Calculated properties

ZrTi2S3Se3 in P3m1, under uniaxial strain of +3% in the [1-100] direction by rev-vdW-DF2 => volume 22 Å³ per atom